Crystal; Space group; System; Theory; Remark; Computed E_g [eV]
triclinic Ba4SiBr4; P-1, no. 2; -; HSE06 hybrid DFT; -; 0.96
ScPd2Ga; Fm-3m; (110) surface, 6.7 Å film; HSE06 hybrid DFT; -; 0.00
tetragonal MoMn2Ga(110); P4/mmm, no. 123; d_slab = 8.4 Å; DFT (PBEsol); doubtful; 0.00
orthorhombic B5PAs2Sb2(010); Imm2, no. 44; d_slab = 5.2 Å; HSE06 hybrid DFT; -; 0.00